DFT results

r2SCAN+rVV10 predicts that the reaction OH* + OctSH → C8H17S* + H2O (OctSH = 1-octanethiol) on a-SiO2 with an OH site density of 4.1 sites/nm² (2.90 nm² cell) (remark: one patch of a glass that a learned potential made; the slab has a lower form) has a length of the new Si-S bond in the product of 2.09 Å.